According to r²SCAN, RuSi (ruthenium monosilicide) in Pm-3m, no. 221 (uniaxial tension along [111] superimposed on a constant hydrostatic tensile stress of 2 GPa, other stress components relaxed, stress and strain relative to the hydrostatic state) (remark: past the first instability in r2SCAN) has a length of the most stretched Ru–Si bond at 7.5% tensile strain of 2.719 Å, a length of the most stretched Ru–Si bond at 10% tensile strain of 2.782 Å, a length of the most stretched Ru–Si bond at 12.5% tensile strain of 2.845 Å, a length of the most stretched Ru–Si bond at 15% tensile strain of 2.908 Å, a length of the most stretched Ru–Si bond at 17.5% tensile strain of 2.972 Å and a length of the most stretched Ru–Si bond at 20% tensile strain of 3.035 Å.